1. BeCd2SSe2 (Imm2, No. 44): HSE06 computed bandgap 2.04 eV
2. MgPdGa (P21/c): HISS computed bandgap 0.00 eV